Computed values

Zr2TiC2 in P4/mbm by DFT-r2SCAN -> density 6.452 g/cm3, mean nearest-neighbor separation 2.317 angstrom, unit cell dimension a 6.298 angstrom, length of lattice vector c 3.301 angstrom, average nearest-neighbor distance at the 9-coordinate C site 2.511 angstrom
InSnCrH6 in P-6m2 by r²SCAN+rVV10 -> lowest optical phonon frequency at Γ (imaginary shown as negative) -216.4 cm-1
Ti3NbRu2 in P4/mmm by DFT-r2SCAN -> atomic volume 15 Å^3/atom
FeB-type MnB in Pnma by DFT-PBEsol -> density of states N(E) averaged over approximately E_F ± 0.4 eV 0.701 states/eV per atom
V2MoZrN4 in P-6m2 by RPA@r²SCAN -> formation energy from the elements -0.9 eV per atom
CoPd4Zn in P4/mmm by DFT-r2SCAN (remark: doubtful: the cell isn't fully relaxed) -> density of states N(E) averaged over approximately E_F ± 0.2 eV 0.653 states/eV per atom, spin polarization ratio near the Fermi energy -55.96 %, maximum site-projected spin moment 2.318 μ_B, orbital moment m_orb of the most strongly magnetic element 0.092 μ_B
double perovskite Ba2YSbO6 by SCAN+rVV10 -> median photon energy hν for optical transitions 9.665 eV
Sc4BiTe3 in Pmmm, on the lattice of Sc4BiSe3 by optB88-vdW -> density of states N(E) averaged over approximately E_F ± 0.2 eV 0.562 states/eV per atom
β-indium monoselenide, initially P63/mmc by PET-MAD-S 1.6+D3(BJ) (machine-learned potential) -> VRH shear modulus G 14.93 GPa, isotropic Young's modulus in the Voigt–Reuss–Hill (VRH) scheme 38.18 GPa, elastic stiffness coefficient c11 68.04 GPa, elastic stiffness coefficient c12 22.73 GPa, elastic stiffness coefficient c13 11.96 GPa, elastic stiffness coefficient c33 40.56 GPa
Fe7Pd in Pmmm by DFT-PBEsol -> formation energy from the elements 0.1 eV per atom
Tl2SnF2Cl4 in C2/m by RS-DDH -> theoretical electronic band gap 4.9 eV
Lu3CuSiSe7 in P63 by DFT-HSE06 -> theoretical minimum vertical band gap 2.524 eV